First-principles data

Within B2GP-PLYP-D3(BJ)//ωB97X-D3(BJ), the gas-phase ion-pair formation e⁻ + Zr(CF3)(OMe)3 → Zr(OMe)3⁺ + CF3⁻ + e⁻ (remark: not checked against measurements) is found to have a thermochemical threshold at 0 K of 7.41 eV.

Within PBE0-D3(BJ)//ωB97X-D3(BJ), the gas-phase reaction e + Si(SiH3)3 → SiH3⁺ + Si(SiH3)2 + 2e (remark: not checked against measurements) is found to have a thermochemical threshold at 0 K of 11.04 eV.

e + IrF2Cl → F + IrFCl+ + 2e (dissociative ionization, gas phase) was studied in PBE0-D3(BJ)//ωB97X-D3(BJ) (remark: not checked against measurements), where its thermochemical threshold at 0 K equals 13.34 eV.

Within r²SCAN-D4//ωB97X-D3(BJ), the gas-phase dissociative electron attachment e⁻ + MoCp(OMe)2 → Mo(OMe)2 + Cp⁻ (remark: not checked against measurements; a ground state's spin is unsure) is found to have a thermochemical threshold at 0 K of 2.12 eV.

the gas-phase dissociative electron attachment e⁻ + TaCl4(NHtBu) → TaCl4 + NHtBu⁻ was studied in ωB97M-V//ωB97X-D3(BJ) (remark: not checked against measurements), where its thermochemical threshold at 0 K equals 2.65 eV.

the electron-impact fragmentation of ZrClBr gas into the cation ZrBr⁺ and the atomic anion Cl⁻ was studied in PBE0-D3(BJ)//ωB97X-D3(BJ) (remark: not checked against measurements), where its thermochemical threshold at 0 K equals 8.31 eV.

the gas-phase electron-impact dissociative ionization Fe(NO) + e⁻ → Fe⁺ + NO + 2e⁻ was studied in CCSD(T)//ωB97X-D3(BJ) (remark: not checked against measurements; a ground state's spin is unsure), where its thermochemical threshold at 0 K equals 8.72 eV.

the gas-phase dissociative electron attachment e⁻ + n-C3F7OCH3 → CF3CF2CF2OCH2 + H⁻ (parent molecule: heptafluoropropyl methyl ether) was studied in r²SCAN-D4//ωB97X-D3(BJ) (remark: not checked against measurements), where its thermochemical threshold at 0 K equals 3.39 eV.

the gas-phase reaction e + Ge(GeH3)Cl3 → GeH3⁺ + GeCl3 + 2e was studied in PBE0-D3(BJ)//ωB97X-D3(BJ) (remark: not checked against measurements), where its thermochemical threshold at 0 K equals 10.83 eV.

the gas-phase dissociative ionization e⁻ + S(OH)(OiPr) → S(OiPr)⁺ + OH + 2 e⁻ was studied in CCSD(T)//ωB97X-D3(BJ) (remark: not checked against measurements), where its thermochemical threshold at 0 K equals 11.56 eV.

Within PBE0-D3(BJ)//ωB97X-D3(BJ), the gas-phase dissociative electron attachment e⁻ + WCp2H → WCpH + Cp⁻ (remark: not checked against measurements) is found to have a thermochemical threshold at 0 K of 3.62 eV.

the gas-phase ion-pair formation e⁻ + GeHMeCl2 → GeMeCl2⁺ + H⁻ + e⁻ was studied in B2GP-PLYP-D3(BJ)//ωB97X-D3(BJ) (remark: not checked against measurements), where its thermochemical threshold at 0 K equals 10.47 eV.